DFT results

zirconium vanadium arsenide ZrVAs [No. 62] by DFT (r2SCAN) -> ρλ along the worst axis 94.9 ×10⁻¹⁶ Ω m²
Ba-Au-Zn compound Ba2Au5Zn5 [No. 47] by DFT (r2SCAN) -> ρλ along the worst axis 24.7 ×10⁻¹⁶ Ω m²
Pr-Co-Al compound Pr2Co2Al [No. 15] by DFT (r2SCAN) -> ρλ along the worst axis 42.3 ×10⁻¹⁶ Ω m²
ScMg3Ag2 [Pmc21] by DFT (r2SCAN) -> ρλ along the worst axis 31.7 ×10⁻¹⁶ Ω m²
strontium zirconium telluride SrZr4Te8 [No. 12] by r2SCAN+rVV10 -> ρλ along the worst axis 838 ×10⁻¹⁶ Ω m²
Ca-La-Bi compound CaLa2Bi2 [No. 127] by r2SCAN+rVV10 -> ρλ along the worst axis 124 ×10⁻¹⁶ Ω m²
W-Pt-Ga compound WPt12Ga3 [No. 123] by DFT (r2SCAN) -> ρλ along the worst axis 46.7 ×10⁻¹⁶ Ω m², current spin polarization 15 %
Mn-Pd-Zn compound Mn5Pd6Zn [No. 71] by DFT (r2SCAN) -> ρλ along the worst axis 53.7 ×10⁻¹⁶ Ω m²
IrB [P-6m2] by DFT (r2SCAN) -> ρλ along the worst axis 20.0 ×10⁻¹⁶ Ω m²
cerium americium nitride CeAm2N3 [No. 71] by DFT (r2SCAN) -> ρλ along the worst axis 55.5 ×10⁻¹⁶ Ω m², current spin polarization 81 %
Y-Pt-Al compound YPt2Al9 [No. 141] by DFT (r2SCAN) -> ρλ along the worst axis 25.8 ×10⁻¹⁶ Ω m²
Sr-Rh-Sn compound Sr2Rh3Sn5 [No. 72] by DFT (r2SCAN) -> ρλ along the worst axis 37.5 ×10⁻¹⁶ Ω m²